{"compound": "trigonal SnPtSSe₃", "space_group": "P3m1, No. 156", "system": "neutral vacant Sn site, 24-atom supercell", "method": "PBE+D3(BJ)", "avg. 1NN radial relaxation around the defect (+ outward, − inward) [Å]": -0.006, "maximum host-atom displacement [Å]": 0.143}
{"compound": "Ga2SbAs", "space_group": "P-4m2", "system": "neutral Sb-on-As antisite (site 1 of 2), 24-atom cell", "method": "LDA", "avg. 1NN radial relaxation around the defect (+ outward, − inward) [Å]": 0.122, "maximum host-atom displacement [Å]": 0.137}